| formula | functional | areal energy density of the interface [J/m^2] |
|---|---|---|
| Rh₃Se₈ on a 4H-SiC(000-1) substrate | r²SCAN | 1.33 |
| Ca on a ZnO(000-1) substrate | r²SCAN | -7.11 |
| Cr₃Ge on a 4H-SiC(0001) substrate | r²SCAN | 2.44 |
| TaGe₂ on a Cd₂SeTe(110) substrate | r²SCAN | 1.40 |
| Pt₂Te₃ on a Si(111) substrate | r²SCAN | -0.67 |
| Ni₄B₃ on a 3C-SiC(001) substrate | r²SCAN | 1.41 |
| Ho on a 3C-SiC(110) substrate | r²SCAN | 0.70 |
| Au₅Sn on a 4H-SiC(0001) substrate | r²SCAN | 1.22 |
| PdSn3 on AlN(000-1) | r²SCAN | 1.79 |
| TiAl on diamond(001) | r²SCAN | 2.87 |
| Pt3Pb on 4H-SiC(000-1) | r²SCAN | -0.61 |
| HfSi on a Si(110) substrate, with segregated Sb | r²SCAN | 1.52 |
| Ca2N on GaN(0001) | r²SCAN | 1.13 |
| NiSi on a CdSe(000-1) substrate | r²SCAN | 1.36 |
| ZrCu5 on In2AsP(001) | r²SCAN | 0.36 |
| Zr₂Si on a Si(001) substrate, with segregated La | r²SCAN | 0.36 |
| ZrC on AlGaAs2(001) | r²SCAN | 0.35 |
| TiSi2 on Si(001), with segregated S | r²SCAN | 1.35 |
| PdCu on α-Ga2O3(11-20) | r²SCAN | 1.96 |
| HfGa₂ on a GaN(000-1) substrate | r²SCAN | 0.92 |
| Au₃Cu on an AlGaN₂(0001) substrate | r²SCAN | 1.30 |
| Er₃Si₅ on a Si(001) substrate, with segregated Hf | r²SCAN | 0.66 |
| Ni₃Si on an AlSb(001) substrate | r²SCAN | 1.07 |
| PdSb₂ on a Si(110) substrate | r²SCAN | 0.67 |